Au2CuBiO4 (P1)
functional: DFT (r2SCAN)
calculated smallest valence-to-conduction band gap at the same k-point: 0.491 eV